First-principles data

r2SCAN meta-GGA predicts that TiPdSi₂ (P2₁/m) has an E_form of -0.49 eV/atom.
PBE+D3(BJ) gives a sheet of GaSe (P-6m2) (3 layers) an electron affinity of 4.06 eV. When GaSe (phase not stated) is measured, the electron affinity is 3.35 eV.
Stillinger-Weber (force field) predicts that Hg2Zn3S4Se (Imm2) (remark: without LO-TO splitting) has a highest-frequency Γ mode without LO–TO splitting of 447 cm^-1.
PBE+D3(BJ) gives a (11-20)-oriented GaAlNP surface (R3m) (3.5 Å thick film) a VBM depth below vacuum of 5.86 eV.
HSE03 gives a neutral vacant Sc site (site 2 of 2) in Sc₃InN₄ (Cmmm) (supercell of 32 atoms) (remark: doubtful) a calculated largest spacing between adjacent energy levels near the Fermi level of 0.715 eV, a total magnetic moment per cell of 3 μB and a maximum local spin moment of 0.416 μB.
GGA-PBE predicts that a (11-20)-oriented GeSi₂C₂Sn surface (P3m1) (7.0 Å thick film) (remark: doubtful: it includes the strain energy of another functional's geometry) has a γ_surf of 0.88 J/m2.
GGA-PBE gives a (11-20)-oriented GaAlB₂N₄ surface (P3m1) (5.8 Å thick film) a VBM depth below vacuum of 5.08 eV.
GGA-PBEsol gives a 2D sheet of PbCl₂ a VBM depth below vacuum of 7.21 eV.
PET-OMat-S (machine-learned potential) predicts that Cu₄Al (R-3m) has a volume per atom of 12.5 A^3/atom.
DFT-LDA predicts that BiSbS₃ (R3m) has a calculated E_gap of 0.26 eV.
r2SCAN meta-GGA predicts that the (100) surface of Nb3MoCN2 (I4mm) (4.4 Å film) has a mean nearest-neighbor separation of 2.112 Å, a film thickness (nucleus to nucleus) of 2.683 Å and a minimum atomic pair distance r_min of 2.090 Å.
GGA-PBE predicts that neutral antisite Ni on the Fe sublattice in FeNi₂O₄ (I4₁/amd) (supercell of 28 atoms) (remark: doubtful) has a maximum local spin moment of 3.435 μB.